Simulation summary

According to HSE06, the In_Si–Pt_Si complex in diamond cubic Si (space group Fd-3m) (charge 0, spin 1/2, about Cs symmetry, nucleus: Si with 3 Si at 2.32 to 2.34 Å and 1 In at 2.54 Å, 6.22 Å from the atom with the most spin) (remark: the isotropic part lacks core polarization) has an isotropic HFCC of ²⁹Si of -21.2 MHz and a ²⁹Si anisotropic HFCC A_aniso (A∥ = A_iso + 2A_aniso) of -6.86 MHz.

At the PBEsol on HSE06 geometries level, the As_Si–Sc_Si complex in 4H-SiC (4H polytype, charge +1, spin 1/2, on the hexagonal site of Si and the quasi-cubic site of Si, about Cs symmetry, nucleus: Si with 4 C at 1.86 to 1.90 Å, 1.88 Å from the atom with the most spin) (remark: the isotropic part lacks core polarization) shows an isotropic HFCC of ²⁹Si of 14.9 MHz and a ²⁹Si anisotropic HFCC A_aniso (A∥ = A_iso + 2A_aniso) of 0.10 MHz.

At the DD-PBE0 on HSE06 geometries level, a Mn_Si center in N2 O1 Si2 (space group Cmc21) (charge 0, spin 3/2, about C1 symmetry, nucleus: Si with 1 O at 1.62 Å and 3 N at 1.72 to 1.73 Å, 2.97 Å from the atom with the most spin) (remark: the isotropic part lacks core polarization) shows an isotropic HFCC of ²⁹Si of -6.92 MHz and a ²⁹Si anisotropic HFCC A_aniso (A∥ = A_iso + 2A_aniso) of -0.87 MHz.

According to PBEsol on HSE06 geometries, a Hg_Si center in α-quartz SiO2 (space group P3221) (charge -1, spin 1/2, about C2 symmetry, nucleus: Si with 4 O at 1.59 to 1.63 Å, 3.21 Å from the atom with the most spin, mean of 2 alike) (remark: the isotropic part lacks core polarization) has an isotropic HFCC of ²⁹Si of 5.90 MHz and a ²⁹Si anisotropic HFCC A_aniso (A∥ = A_iso + 2A_aniso) of -0.66 MHz.

At the DD-PBE0 on HSE06 geometries level, Cr on Si's site in zinc-blende SiGe (space group F-43m) (an ordered alloy, charge -1, spin 3/2, about C3v symmetry, nucleus: Si with 4 Ge at 2.37 to 2.41 Å, 3.87 Å from the atom with the most spin, mean of 3 alike) (remark: may be spin-contaminated; the isotropic part lacks core polarization) shows an isotropic HFCC of ²⁹Si of -4.76 MHz and a ²⁹Si anisotropic HFCC A_aniso (A∥ = A_iso + 2A_aniso) of 0.26 MHz.

According to HSE06, Al on Si's site next to Si on N's site in β-Si3N4 (space group P63/m) (charge +1, spin 1/2, on the N site with 3 Si at a mean 1.73 Å, about C1 symmetry, nucleus: Si with 1 N at 1.92 Å, 2 Si at 2.21 Å and 1 Al at 2.49 Å, part of the defect and with the most spin) (remark: this charge is never the stable one; the isotropic part lacks core polarization) has an isotropic HFCC of ²⁹Si of -260 MHz and a ²⁹Si anisotropic HFCC A_aniso (A∥ = A_iso + 2A_aniso) of -73.3 MHz.

At the PBEsol on HSE06 geometries level, Si on Hf's site next to Si on Hf's site in HfSiO4 (space group I41/amd) (charge +2, spin 1, about C1 symmetry, nucleus: Si with 4 O at 1.60 to 1.68 Å, part of the defect, 3.99 Å from the atom with the most spin) (remark: the isotropic part lacks core polarization) shows an isotropic HFCC of ²⁹Si of 0.17 MHz and a ²⁹Si anisotropic HFCC A_aniso (A∥ = A_iso + 2A_aniso) of -0.15 MHz.